* Ca3Cu2O5(010) surface in Immm, no. 71, 5.7 Å thick film: r²SCAN+D4 surface energy per unit area 1.4 J m-2
* MoPt5Cu4 in P4/mmm, (101) surface, 5.4 Å film: r2SCAN surface energy per unit area 2.0 J m-2
* BaAu2AgGa(100) surface in I-4m2, no. 119, 4.4 Å thick film: r2SCAN surface energy per unit area 0.7 J m-2
* Bi3PS3(010) surface in P21/m, no. 11, 4.1 Å thick film: PBEsol surface energy per unit area 0.3 J m-2
* Rh5Sn in C2/m, (010) surface, 5.8 Å film: PBEsol surface energy per unit area 2.3 J m-2
* CaAl2Te4(100) surface in P4/nbm, no. 125, 12.0 Å thick film: PET-OMat-S (machine-learned potential) surface energy per unit area 0.1 J m-2
* Rh3Zn2Sb in P-3m1, (11-20) surface, 4.3 Å film: SCAN+rVV10 (remark: doubtful: it includes the strain energy of another functional's geometry) surface energy per unit area 1.7 J m-2
* strontium tellurate(001) surface in C2/c, no. 15, 8.2 Å thick film: LDA (remark: doubtful: it includes the strain energy of another functional's geometry) surface energy per unit area 1.0 J m-2
* Ir6CoGa5 in Immm, (001) surface, 12.7 Å film: HSE06 (remark: doubtful: it includes the strain energy of another functional's geometry) surface energy per unit area 1.8 J m-2
* ZnMoN2(11-20) surface in P63mc, no. 186, 7.2 Å thick film: r²SCAN+SOC surface energy per unit area 2.6 J m-2
* WIr5Al4(101) surface in P4/mmm, no. 123, 11.4 Å thick film: PBEsol surface energy per unit area 3.0 J m-2
* Be2Ru(10-10) surface in P63/mmc, no. 194, 11.2 Å thick film: HSE06 (remark: doubtful: it includes the strain energy of another functional's geometry) surface energy per unit area 3.1 J m-2
* Co3Zn(11-20) surface in P-6m2, no. 187, 7.5 Å thick film: PBEsol surface energy per unit area 2.4 J m-2
* germanium dioxide(100) surface in Pna21, no. 33, 5.2 Å thick film: r²SCAN+D3(BJ) (remark: doubtful: it includes the strain energy of another functional's geometry) surface energy per unit area 0.7 J m-2
* VRh2Ga(110) surface in P4/mmm, no. 123, 5.9 Å thick film: r2SCAN surface energy per unit area 2.1 J m-2
* RhPt3(11-20) surface in R-3m, no. 166, 8.2 Å thick film: HSE12s (remark: doubtful: it includes the strain energy of another functional's geometry) surface energy per unit area 2.2 J m-2
* BaRhPtIn2(100) surface in P4/nmm, no. 129, 4.6 Å thick film: PET-OMat-S (machine-learned potential) surface energy per unit area 0.6 J m-2
* Co3CuAl4 in P2/m, (110) surface, 4.6 Å film: PBEsol surface energy per unit area 1.8 J m-2
* ScHfN2 in P4/mmm, (110) surface, 6.7 Å film: PBEsol surface energy per unit area 1.6 J m-2
* V3Mo3Si2 in R32, (10-10) surface, 7.8 Å film: HSE06 (remark: doubtful: it includes the strain energy of another functional's geometry) surface energy per unit area 3.1 J m-2
* ScTiNi(001) surface in Pnma, no. 62, 14.7 Å thick film: PBEsol surface energy per unit area 1.9 J m-2
* Sr6RhSb2(10-10) surface in P-62m, no. 189, 7.5 Å thick film: HSE03 (remark: doubtful: it includes the strain energy of another functional's geometry) surface energy per unit area 0.4 J m-2
* Mg2Zn3S5(100) surface in I-4m2, no. 119, 3.9 Å thick film: LDA (remark: doubtful: it includes the strain energy of another functional's geometry) surface energy per unit area 0.7 J m-2
* Pd2NiAu in R-3m, (10-10) surface, 4.0 Å film: EAM (force field) surface energy per unit area 1.5 J m-2